First-principles data

- Nb5Se4 (I4/m): SG4 DOS within ~0.4 eV of EF 0.531 states/eV per atom
- Cu2Ag4ZnO8 (I4/mmm): GAM DOS within ~0.4 eV of EF 0.508 states/eV per atom
- Au5AgGa2 (I4/mcm), Pd substituting for Ag, 1 in 4: optPBE-vdW DOS within ~0.4 eV of EF 0.274 states/eV per atom
- Co3Ni5Cu2 (P3m1), substitutional Fe impurity at the Co site (site 3 of 3), 16.7% Fe-doped: vdW-DF-cx DOS within ~0.4 eV of EF 1.104 states/eV per atom, spin polarization near the Fermi level -63.63 %, net spin magnetic moment per cell 16.95 Bohr magnetons, maximum spin magnetic moment on a single atom 2.341 Bohr magnetons
- MnCoP6 (C2/m), neutral Mn vacancy, 32-atom cell: LDA DOS within ~0.4 eV of EF 0.462 states/eV per atom, spin polarization near the Fermi level -42.82 %, net spin magnetic moment per cell 4.837 Bohr magnetons, maximum spin magnetic moment on a single atom 1.828 Bohr magnetons
- Fe3Co4Pd3 (P3m1), substitutional Cu impurity at the Pd site (site 3 of 3), 16.7% Cu-doped: GGA-PBEsol DOS within ~0.4 eV of EF 1.113 states/eV per atom, spin polarization near the Fermi level -56.24 %, net spin magnetic moment per cell 31.38 Bohr magnetons, maximum spin magnetic moment on a single atom 2.687 Bohr magnetons
- Zr2AuAl2 (C2/m), substitutional Ga impurity at the Au site, 1/6 substitution: HISS DOS within ~0.4 eV of EF 0.389 states/eV per atom
- MnCu14Zn (Amm2), neutral Cu vacancy (site 6 of 7), 48-atom cell: GGA-PBEsol DOS within ~0.4 eV of EF 0.418 states/eV per atom, spin polarization near the Fermi level -27.31 %, net spin magnetic moment per cell 11.56 Bohr magnetons, maximum spin magnetic moment on a single atom 3.487 Bohr magnetons